Simulation summary

Formula; Symmetry; System; Method; Remark; Result; measured
trigonal V2Li2MgBaO8; P-3; -; r2SCAN+D3(BJ)-ATM; -; "lowest zone-centre optic mode frequency (negative when imaginary) 107.0 cm⁻¹; orientationally averaged electronic relative permittivity εr,∞ 3.482; long-wavelength index of refraction (isotropic average) 1.866; birefringence (ne − no) -0.052"; -
rhombohedral Ni3C; -; +1.2% biaxial strain in the (0001) plane; HSE06 hybrid DFT; -; lowest zone-centre optic mode frequency (negative when imaginary) 133.3 cm⁻¹; -
hexagonal Ag3CuTi2; P-6m2; +0.75% biaxial strain in the (11-20) plane; EAM (force field); -; lowest zone-centre optic mode frequency (negative when imaginary) -40.44 cm⁻¹; -
tetragonal NiCaN; P42/mmc; -; SOGGA; -; lowest zone-centre optic mode frequency (negative when imaginary) 121.3 cm⁻¹; -
monoclinic ordered Sn0.5Ge0.5; C2/m; at 2 GPa; PET-MAD-S 1.6 (machine-learned potential); -; lowest zone-centre optic mode frequency (negative when imaginary) 43.08 cm⁻¹; -
monoclinic SbScSe2Te; Cm; -; rVV10; -; lowest zone-centre optic mode frequency (negative when imaginary) 43.26 cm⁻¹; -
SrMg3Cu2; P6/mmm; -; DFT (PBEsol); -; lowest zone-centre optic mode frequency (negative when imaginary) 75.96 cm⁻¹; -
MnSiO3; R-3; +1.6% biaxial strain in the (0001) plane; HISS; -; lowest zone-centre optic mode frequency (negative when imaginary) 176.8 cm⁻¹; -
cubic Si; Ia-3; -1.5% uniaxial strain along [001]; SG4; doubtful: differences from other cells or methods may come from unequal k-meshes, smearings or other settings; lowest zone-centre optic mode frequency (negative when imaginary) 130.6 cm⁻¹; -
orthorhombic AuRhIr2Ba2B4; C222; -; HSE06 hybrid DFT; -; lowest zone-centre optic mode frequency (negative when imaginary) 71.46 cm⁻¹; -
Cd2SiO4; I-42m; -; r2SCAN meta-GGA; -; "lowest zone-centre optic mode frequency (negative when imaginary) 94.38 cm⁻¹; orientationally averaged electronic relative permittivity εr,∞ 3.132; long-wavelength index of refraction (isotropic average) 1.770; birefringence (ne − no) -0.041"; Cd2SiO4 (Fddd): size of the birefringence = 0.014 (at 589 nm)
tetragonal OsLiCsO4; I-4; -; DFT (PBEsol); -; lowest zone-centre optic mode frequency (negative when imaginary) 64.12 cm⁻¹; -
wurtzite ZnS; -; +1.5% shear strain between [0001] and [1-100]; DFT (PBEsol); -; "lowest zone-centre optic mode frequency (negative when imaginary) 69.09 cm⁻¹; orientationally averaged electronic relative permittivity εr,∞ 6.023; long-wavelength index of refraction (isotropic average) 2.454"; "unstrained ZnS (cubic, F-43m): electronic permittivity = 5.13; unstrained ZnS (phase not stated): refractive index = 2.35 (nominal, over 0.4-20 um)"
tetragonal ordered Ge0.125Si0.875; P-4m2; +1.5% biaxial strain in the (001) plane; r2SCAN meta-GGA; -; "lowest zone-centre optic mode frequency (negative when imaginary) 109.5 cm⁻¹; orientation-averaged phonon thermal conductivity at 300 K 68.09 W/mK; lattice thermal conductivity perpendicular to the c axis at 300 K 78.40 W/mK; c-axis κ_lat at 300 K 47.47 W/mK; lattice thermal conductivity (κxx + κyy + κzz)/3 at 300 K with one isotope per element 75.51 W/mK"; -
orthorhombic Co2Y2Mg; Immm; at 1.5 GPa; DFT (PBEsol); -; lowest zone-centre optic mode frequency (negative when imaginary) 127.2 cm⁻¹; -
cubic GaSc3O; Pm-3m; on the lattice of Sc3FeO; DFT (PBEsol); -; lowest zone-centre optic mode frequency (negative when imaginary) 153.8 cm⁻¹; -
rhombohedral GaIn3P2Sb2; R3m; -; SevenNet-0 (machine-learned potential); -; lowest zone-centre optic mode frequency (negative when imaginary) 29.54 cm⁻¹; -
trigonal PbSi4C4Sn; P3m1; on the lattice of GeSi4C4Sn; r2SCAN meta-GGA; -; lowest zone-centre optic mode frequency (negative when imaginary) -51.36 cm⁻¹; -
SrCaAg2P2; P-3m1; -; DFT (PBEsol); -; "lowest zone-centre optic mode frequency (negative when imaginary) 69.60 cm⁻¹; orientation-averaged phonon thermal conductivity at 300 K 3.062 W/mK; lattice thermal conductivity perpendicular to the c axis at 300 K 3.544 W/mK; c-axis κ_lat at 300 K 2.100 W/mK; lattice thermal conductivity (κxx + κyy + κzz)/3 at 300 K with one isotope per element 3.082 W/mK"; -
trigonal Ga5InP3Sb3; P3m1; -; GAM; doubtful: differences from other cells or methods may come from unequal k-meshes, smearings or other settings; lowest zone-centre optic mode frequency (negative when imaginary) 28.93 cm⁻¹; -
monoclinic LaBa3O4; C2/m; -3% biaxial strain in the (001) plane; r2SCAN meta-GGA; -; lowest zone-centre optic mode frequency (negative when imaginary) 80.70 cm⁻¹; -
rhombohedral PtN2O2; R-3m; at 2 GPa; r2SCAN+D3(BJ); -; lowest zone-centre optic mode frequency (negative when imaginary) 77.20 cm⁻¹; -
cubic AuPdCa2; Fm-3m; +1% biaxial strain in the (110) plane; SOGGA; -; lowest zone-centre optic mode frequency (negative when imaginary) 51.12 cm⁻¹; -
orthorhombic V2TaGe6; C222; -; DFT (PBEsol); -; "lowest zone-centre optic mode frequency (negative when imaginary) 95.42 cm⁻¹; electron-phonon coupling constant λ 0.614; conduction-electron mean free path at 300 K 3.457 nm"; -
Tl2H2I3Br; Fmm2; +1% biaxial strain in the (001) plane; DFT (PBEsol); -; lowest zone-centre optic mode frequency (negative when imaginary) 19.04 cm⁻¹; -
orthorhombic GaTiSi; Cmcm; -; r2SCAN meta-GGA; -; lowest zone-centre optic mode frequency (negative when imaginary) 107.6 cm⁻¹; -
trigonal Pd2ZrO6; P-31m; +1% uniaxial strain along [1-100]; DFT (PBEsol); -; lowest zone-centre optic mode frequency (negative when imaginary) 191.2 cm⁻¹; -
2H-BaNiO3; P63/mmc; +1% biaxial strain in the (0001) plane; DFT (PBEsol); -; lowest zone-centre optic mode frequency (negative when imaginary) -27.68 cm⁻¹; -
trigonal Zn2Pb2S3Se; P3m1; -; DFT-LDA; -; lowest zone-centre optic mode frequency (negative when imaginary) -27.80 cm⁻¹; -
trigonal Sn3S2Se4; P-3m1; -; rVV10; -; lowest zone-centre optic mode frequency (negative when imaginary) 20.80 cm⁻¹; -
hexagonal CuTi4C2Sb; P-6m2; -; PET-OMat-S (machine-learned potential); -; lowest zone-centre optic mode frequency (negative when imaginary) 71.71 cm⁻¹; -
orthorhombic SnGaYLa; Amm2; -; DFT (PBEsol); -; "lowest zone-centre optic mode frequency (negative when imaginary) 75.86 cm⁻¹; electron-phonon coupling constant λ 0.386; conduction-electron mean free path at 300 K 3.357 nm"; -